First-principles data

Q: What does ωB97M-V/C-PCM//B3LYP-D4 give for the OH⁻/N(CH3)4⁺ etching of the Ge-H bond of the Ge(SiH3)3-H cluster (model for SiGe) in water (explicit solvation by 3 extra waters, 1 molar etchant in preassociated form, direct channel, not via an adduct) (remark: this method missed its lab check; no saddle was found, so a constrained structure stands in for it)?
A: The Gibbs energy of the first transition state relative to the separated reactants (Ge-O forms and Ge-H breaks, 25 °C) is 120.3 kJ/mol.

Task: estimate the ωB97M-V/SMD//B3LYP-D4 result for the aqueous cleavage of the Si-P bond of SiF3-PH2 (a cluster model of phosphorus-doped silicon) by F⁻ (3 additional explicit H₂O, etchant at 1 mol L⁻¹, associative reaction path) (remark: this method missed its lab check; no saddle was found, so a constrained structure stands in for it; in ωB97M-V/SMD it lies below a neighboring minimum, so is no barrier from that side).
Answer: Gibbs energy of the first transition state relative to the separated reactants (Si-F forms, 25 °C) 34.6 kJ/mol

Q: What does ωB97M-V/SMD//B3LYP-D4 give for scission of the Sn-O linkage in Sn(OH)3-OZn(OH)(H2O)2, a cluster model for an oxide containing In, Ga, Zn or Sn such as IGZO or ITO, by HCl in water (pathway with the new ligand coordinating to the metal first, 3 additional explicit waters, preformed etchant complex at 1 mol/L) (remark: this method missed its lab check; includes the metal's uptake of water; the metal may hold too few waters; forms with a further bridge, which can be much lower, were left out)?
A: The Gibbs energy of the first transition state relative to the separated reactants (Sn-Cl forms, 25 °C) is -126.2 kJ/mol and the Gibbs energy of the product complex relative to the separated reactants (25 °C) is -131.8 kJ/mol.

Task: estimate the ωB97M-V/C-PCM//B3LYP-D4 result for aqueous-phase HF attack cleaving the Ge–N linkage of the GeF3-NH2 cluster representing an oxidized germanium nitride surface (3 additional explicit H₂O, etchant at 1 mol L⁻¹, associative reaction path) (remark: this method missed its lab check; no saddle was found, so a constrained structure stands in for it).
Answer: Gibbs energy of the first transition state relative to the separated reactants (Ge-F forms and 2 H transfers, 25 °C) 30.8 kJ/mol

Q: What does PBE0-D3(BJ)/SMD//B3LYP-D4 give for the cleavage of the Si–O bond by H3PO4 in water for the SiF3-OGe(OH)3 cluster model of oxidized SiGe (3 additional explicit H₂O, etchant at 1 mol L⁻¹, associative reaction path) (remark: this method missed its lab check)?
A: The Gibbs energy of the first transition state relative to the separated reactants (Si-O forms, 25 °C) is 14.2 kJ/mol and the Gibbs energy of the first intermediate relative to the separated reactants (adduct, 25 °C) is -5.4 kJ/mol.

Task: estimate the ωB97M-V/C-PCM//B3LYP-D4 result for the aqueous oxidation of the Si-Si bond of SiH-Si at a corner of a ten-atom cage cut from silicon and capped with H, as on a (111) face (a cluster model of silicon) by peracetic acid with HF (3 further explicit waters, etchant at 1 mol/L, its parts already together, multistep oxidation) (remark: this method missed its lab check; in ωB97M-V/SMD it lies below a neighboring minimum, so is no barrier from that side).
Answer: Gibbs energy of the first transition state relative to the separated reactants (Si-O forms and H transfer, 25 °C) 115.8 kJ/mol

Task: estimate the PBE0-D3(BJ)/SMD//B3LYP-D4 result for the Si-Si oxidation step for SiGe in aqueous H2O2 (cluster model: Si(OH)3-Si(GeH3)3) (3 extra explicit H2O, [etchant] = 1 M, multistep oxidation pathway) (remark: this method missed its lab check; in ωB97M-V/SMD it lies below a neighboring minimum, so is no barrier from that side).
Answer: Gibbs energy of the first transition state relative to the separated reactants (Si-O forms and H transfer, 25 °C) 65.4 kJ/mol

Q: What does LC-ωPBE-D3(BJ)/SMD//B3LYP-D4 give for the breaking of the silicon-silicon bond in SiF3-SiH3 (a molecular model of silicon) by the NH2O⁻ ion in water (3 additional explicit H₂O, etchant at 1 mol L⁻¹, associative reaction path) (remark: this method missed its lab check; no saddle was found, so a constrained structure stands in for it)?
A: The Gibbs energy of the first transition state relative to the separated reactants (Si-N forms, 25 °C) is 40.5 kJ/mol.

Task: estimate the ωB97M-V/C-PCM//B3LYP-D4 result for the aqueous cleavage of the In-O bond of In(OH)2(H2O)-OSn(OH)3 (a cluster model of an oxide of In, Ga, Zn or Sn, such as IGZO or ITO) by HCl (pathway with the new ligand coordinating to the metal first, 3 additional explicit waters, preformed etchant complex at 1 mol/L) (remark: this method missed its lab check; includes the metal's uptake of water; the metal may hold too few waters; forms with a further bridge, which can be much lower, were left out).
Answer: Gibbs energy of the first transition state relative to the separated reactants (In-Cl forms, 25 °C) -128.1 kJ/mol, Gibbs energy of the second transition state relative to the separated reactants (In-O breaks, 25 °C) -132.7 kJ/mol and Gibbs energy of the product complex relative to the separated reactants (25 °C) -149.0 kJ/mol

Q: What does ωB97M-V/SMD//B3LYP-D4 give for H2O cleavage of the Si–O bond of SiF2–O within the ring SiF2O(SiH2O), a strained SiO2 model cluster, with H3PO4 assistance in aqueous solution (3 additional explicit H₂O, etchant at 1 mol L⁻¹, associative reaction path) (remark: this method missed its lab check; no saddle was found, so a constrained structure stands in for it; in ωB97M-V/SMD it lies below a neighboring minimum, so is no barrier from that side)?
A: The Gibbs energy of the first transition state relative to the separated reactants (Si-O forms, 25 °C) is 26.8 kJ/mol.

Task: estimate the PBE0-D3(BJ)/SMD//B3LYP-D4 result for the reaction of H2SO4 with SiF3–OSiH3 (model compound for SiO2) that cleaves the Si–O linkage in aqueous solution (with 3 extra water molecules treated explicitly, 1 mol L⁻¹ preassembled etchant, via an associative pathway) (remark: this method missed its lab check).
Answer: Gibbs energy of the first transition state relative to the separated reactants (Si-O forms, 25 °C) 45.4 kJ/mol and Gibbs energy of the first intermediate relative to the separated reactants (adduct, 25 °C) 39.6 kJ/mol

Task: estimate the LC-ωPBE-D3(BJ)/SMD//B3LYP-D4 result for the aqueous oxidation of the Si-C bond in SiF3-CH2SiH3, a cluster model of SiC or SiCO, by the HO2⁻ anion (3 extra explicit H2O, [etchant] = 1 M, multistep oxidation pathway) (remark: this method missed its lab check; no saddle was found, so a constrained structure stands in for it; in ωB97M-V/SMD it lies below a neighboring minimum, so is no barrier from that side).
Answer: Gibbs energy of the first transition state relative to the separated reactants (Si-O forms, 25 °C) 23.6 kJ/mol

Task: estimate the PBE0-D3(BJ)/SMD//B3LYP-D4 result for Si-Si bond cleavage in SiF3-SiH2PH2 by HF2⁻ in aqueous solution (P-doped Si cluster model) (3 additional explicit H₂O, etchant at 1 mol L⁻¹, associative reaction path) (remark: this method missed its lab check; no saddle was found, so a constrained structure stands in for it).
Answer: Gibbs energy of the first transition state relative to the separated reactants (Si-F forms, 25 °C) 33.3 kJ/mol

Task: estimate the PBE0-D3(BJ)/SMD//B3LYP-D4 result for the aqueous cleavage of the Ge-H bond of GeH2(GeH3)-H (a cluster model of germanium) by OH⁻ with N(CH3)4⁺ (3 further explicit waters, etchant at 1 mol/L, its parts already together, direct path with no adduct) (remark: this method missed its lab check; no saddle was found, so a constrained structure stands in for it).
Answer: Gibbs energy of the first transition state relative to the separated reactants (Ge-O forms and Ge-H breaks, 25 °C) 113.5 kJ/mol